r2SCAN+rVV10 predicts that TiN(100) [Fm-3m]/Tm(0001) [P63/mmc] has a separation work of 2.64 J/m^2, a closest atomic contact across the interface of 2.31 Å and a work function difference (TiN minus Tm) of -0.560 eV.